At the DFT (PBEsol) level, NaAs3O4I2 (Amm2, #38) shows a mean atomic volume of 17.4 Å³ per atom.

At the DFT (r2SCAN) level, ScRh4In3 (Pmmm, #47) shows a mean atomic volume of 16.5 Å³ per atom.

According to MACE-MPA-0 (machine-learned potential), CoPt4 (I4/mmm) (+1.6% biaxial strain in the (001) plane) has a mean atomic volume of 15.0 Å³ per atom.

At the DFT (r2SCAN) level, NbRe (Cmmm, #65) shows a mean atomic volume of 16.1 Å³ per atom.